EtSH adsorbed on diamond(111), with one H on each top C atom, coverage 1.14 per nm², intact by r²SCAN+rVV10 → min. nonbonded d(H···H), adsorbate-surface 2.32 angstrom
Zr(NMe2)4 adsorbed on 4H-SiC(0001), with one H on each top Si atom, coverage 1.02 per nm², intact by r²SCAN+rVV10 → min. nonbonded d(H···H), adsorbate-surface 2.33 angstrom, maximum change in Zr–N bond length upon adsorption 0.015 angstrom